First-principles data

DFT-r2SCAN predicts that tetragonal GeSe4Zn2 (space group #82) has a powder SHG coefficient of 44.0 pm/V, a d_max for E(2ω) ∥ E(ω) of 60.2 pm/V and a Miller's delta of 0.187 pm/V.